DFT results

NbVPd4 (C2/m) by r²SCAN → C11 342 GPa, C12 144 GPa, C13 108 GPa, C22 317 GPa, C23 128 GPa, C33 336 GPa
GaIn₄Zr₅ (P4/mmm) by r²SCAN → plasma frequency 4.47 eV, √⟨v_F²⟩ 5.59 ×10⁵ m/s, ρ_0 × λ 14.3 ×10⁻¹⁶ Ω m², minimum unscreened plasma frequency 2.42 eV, largest principal value of ω_p 5.20 eV, product of bulk resistivity and mean free path (ρ_0λ) along the optimal axis 10.4 ×10⁻¹⁶ Ω m²
CuGaCrO4 (P4122) by r2SCAN+U shifted to the HSE06 gap → RI at 589 nm (polarization ⊥ c) 2.70, refractive index n_c at 589 nm 2.75
Cu₄Ge₃La₂Si (P4̄m2) by r²SCAN → main component V_zz of the EFG tensor at La 4.06 ×10²¹ V/m², electric field gradient asymmetry η at the lanthanum nucleus 0.16, unsigned quadrupole coupling constant (QCC) of La 20.2 MHz, highest ν_NQR(La) 4.33 MHz, main component V_zz of the EFG tensor at Si -4.85 ×10²¹ V/m², electric field gradient asymmetry η at the silicon nucleus 0.00